Calculated properties

According to ωB97M-V/SMD//B3LYP-D4, aqueous In-O scission with H2O2 as the etching species (no O-O cleavage, In(OH)F(H2O)-OIn(OH)2(H2O) cluster for In2O3) (3 added explicit waters, c(etchant) = 1 mol/L, via initial addition of the new group to the metal) (remark: this method missed its lab check; the metal has fewer neighbors than in many solids, so may react far more easily than its film; the metal may hold too few waters; ωB97M-V's barriers on metals are below measured ones; forms with a further bridge, which can be much lower, were left out) has a gas-phase electronic part of the Gibbs energy barrier at 25 °C of 21.2 kJ/mol, a continuum solvation part of the Gibbs energy barrier at 25 °C of 25.5 kJ/mol, a zero-point part of the Gibbs energy barrier at 25 °C of -2.8 kJ/mol, a thermal enthalpy part of the Gibbs energy barrier at 25 °C of -4.1 kJ/mol and an entropic (-TΔS) part of the Gibbs energy barrier at 25 °C of 8.6 kJ/mol.
At the GGA-PBEsol level, the band of the symmetric C-H stretch of CH3 bonded to C (the lower in wavenumber of 2 such; one mode per cell) at the reacting site before the step ZnEt* → Zn* + Et* (earlier: ZnEt2 dissociates at its bond to Et) on Ir(111) (clean) (1.0 nm² supercell) (remark: not checked against measurements) shows an infrared intensity (per cell, field normal to the surface) of 1.3 km/mol.
At the HSE06 level, a regular Zr-O bond near the interface of the (100) face of orthorhombic Hf0.5Zr0.5O2 on amorphous SiO2 (0.6 Å into the orthorhombic Hf0.5Zr0.5O2 from interface 1, total charge 0, reaction: Zr-O + H2 → Zr-H + H-O) (remark: one path at one site in one model; not checked against measurements) shows an energy of the initial state relative to the neutral site alone and H2 in the gas of 0.19 eV, an energy of the transition state relative to the neutral site alone and H2 in the gas of 1.73 eV and an energy of the final state relative to the neutral site alone and H2 in the gas of 0.87 eV.
At the HSE06 level, a-In-Ga-Zn-O (In:Ga:Zn = 2:1:1) containing an O_i defect (electron chemical potential at the CBM, ½O2 as the reservoir) (remark: a learned potential made the glass; not checked against measurements, and a related check on crystals missed) shows a standard deviation over sites of the formation energy (charge -2) of 0.34 eV.
At the r2SCAN on r2SCAN+rVV10 geometries level, the reaction Si-O + H2S → Si-SH + H-O of one molecule with one Si-O bond in amorphous silicon oxycarbide with 9% C and no H (modelled as Si42C10O64) (at one 1.63 Å bond picked as typical, with the attacked Si bonded to 4 O, and the leaving O to 2 Si at an angle of 134° to the bond) (remark: barely checked against measurements; the glass is a bond-switching model; probably about 0.2 eV too low, to judge by coupled cluster on molecules) shows a transition-state energy (relative to the free gas and the empty glass) of 2.81 eV and an activation barrier (from the molecule's lowest state beside the bond) of 2.98 eV.
At the r2SCAN on HSE06 geometries level, the C-vacancy pair (C_As–V_As) in gallium(III) arsenide (charge state +1, total spin 1/2, point group approx. Cs) (remark: this charge is never the stable one) shows a net spin on all the As atoms of 0.24 electrons, a net spin on all the C atoms of 0.00 electrons and a net spin on all the Ga atoms of 0.76 electrons.
According to DD-r2SCAN, the Si-W pair (Si_Hf–W_Hf) in monoclinic hafnium dioxide (P2_1/c) (total magnetic moment 1 μB for q = -1 and 2 μB for q = -2, metastable configuration at q = -1) (remark: may be a broken-symmetry spin state; a lower electronic state was found; such barriers missed their lab check, and real ones can be far lower) has a classical capture barrier from the configuration-coordinate curves (electron capture at charge -1) of 0.00 eV and a Marcus capture barrier (electron capture at charge -1) of 0.00 eV.
At the LAK on r2SCAN geometries level, an O atom (bonded to 1 In and 3 Zn; 3.55 Å from the defect) at an O vacancy with one H 2.2 Å away (charge -1; as H on metal; the missing O was bonded to 3 In and 1 Ga; the metals nearest to the vacant site are Ga at 1.6 Å, In at 2.2 Å, In at 2.5 Å, In at 2.5 Å and Ga at 3.4 Å) in a-InGaZnO (In:Ga:Zn = 2:1:2) (remark: such values missed their lab check; a learned potential made the glass; it may ionize in a larger cell; metals trap two of the electrons, and in HSE06 such forms are almost never as stable as charge +1; the sign means little, as η is near 1) shows a quadrupole coupling C_Q of ¹⁷O of 2.32 MHz.